compound, symmetry, theory, result
CaSiH6, R-3m, HSE06 hybrid DFT, calculated minimum direct energy gap 3.85 eV
Li2Mg5Ge2Te8, P-3m1, r2SCAN+rVV10, V/N 25.6 Å^3/atom
lithium nickel arsenide LiNiAs, R-3m, r2SCAN meta-GGA, hyperbolic window width ΔE 0.16 eV; CIELAB chroma C*ab 8; CIE 1976 lightness (L*) 79; a* value -3; color coordinate b* 8; lowest plasma energy ħω_p over all polarisations 2.92 eV
In3SiTe2, P-3m1, "r2SCAN, for the best-conducting or the mean polarisation", lowest plasmon energy ħω_p (highest-conductivity or averaged polarization) 14.08 eV